Calculated properties

crystal, system, functional, remark, result
Zr at the coincidence interface of Cu(111) with N-terminated TiN(111), "one solute atom per 0.66 nm², matched at 4:3 surface cells, rotated by 30°, TiN strained by -2.4% and -2.4%", RPBE, "the same calculation in r2SCAN missed its lab check; an idealized interface, with no sites tried inside the TiN; the two sides sheared, so it depends on the coverage", "Rice-Wang strengthening energy per solute atom (positive = strengthening, negative = embrittling), solute remaining on the TiN surface -0.97 eV"
heavily Sb-doped ZnO (P6₃mc) at a doping level of 8.8×10²⁰ cm⁻³ (2.08% of Zn replaced), "neutral impurities periodically arranged on sites of 3m symmetry, undoped crystal's r2SCAN cell dimensions, no spin-orbit interaction", HSE06 on r2SCAN geometries, "not checked against measurements; another form is close in energy, and other methods may prefer it", EF − E_CBM 0.809 eV
Si(001)-(2×1):H surface (termination intact outside the sites involved), "band of the Si-H stretch of SiH bonded to B and two Si (one mode per cell) at the reacting site after the step BH3(g) → BH2* + H* (at the two atoms of one dimer (bare Si and bare Ge)), in-plane cell area of 2.4 nm²", r2SCAN+rVV10, "not checked against measurements; this method's intensities are noisy on Si and Ge, and weak ones by twofold or more; the product may have lower forms", IIR per cell (E ⊥ surface) 8.8 km/mol
surface decomposition of CH2CHCHC* to CHCHCHC* + H* on the Si termination of Mo3Si(110), -, rev-vdW-DF2, this method missed its lab check, barrier height from the adsorbed reactant to the transition state 0.75 eV